Computed values

RbCrBr3 [P63/mmc] | PBE | net magnetic moment 0.0 μB/atom